Computed values

Ca2InSbO6 (space group C2/m); r2SCAN; formation enthalpy: -2.41 eV/atom